With r2SCAN, we obtain for P-4m2 GaAlAs₂ doped with 1.4×10²¹ cm⁻³ Be (12.5% of the Ga sites) (ordered alloy, periodic neutral dopants on -42m-symmetry sites, pristine r2SCAN cell) (remark: not checked against measurements) a ⟨dNN⟩ around Be of 2.309 Å, a displacement Δr of Be relative to the host lattice site of 0.00 Å and an avg. NN bond length of the replaced host atom (undoped) of 2.460 Å.